Simulation summary

| crystal | space group | system | functional | remark | result |
|---|---|---|---|---|---|
| Ni2GeSi | Pmc21 | (010) surface, 17.3 Å film | GGA-PBE | - | surface energy 1.94 J/m² |
| SnGeSeTe | No. 160 | (11-20)-oriented surface, 14.9 Å film | GGA-PBE | - | electron affinity 4.12 eV |
| WSeS | No. 187 | substitutional Te on the S site, 1 in 8 | PET-MAD-S 1.6+D3(BJ) (machine-learned potential) | - | substitution energy 1.38 eV |
| intermetallic NiCuAl | No. 156 | substitutional Cd on the Cu site, 11.1% Cd | DFT-LDA | - | density of states within about 0.4 eV of the Fermi level 0.548 states/eV per atom |
| intermetallic LiPt | No. 187 | (11-20)-oriented surface, 6.9 Å film | DFT-LDA | doubtful | density of states within about 0.2 eV of the Fermi level 0.482 states/eV per atom |
| lithium iridium rhenium oxide (Li2IrReO6) | No. 148 | - | GGA-PBE | - | volume 10.2 Å³ per atom |
| intermetallic PdAu | No. 166 | (11-20)-oriented surface, 5.6 Å film | PET-OMat-S (machine-learned potential) | - | surface energy 1.27 J/m² |
| hafnium tin oxide (HfSnO4) | No. 65 | (010)-oriented surface, 13.6 Å film | GGA-PBE | - | electron affinity 5.45 eV |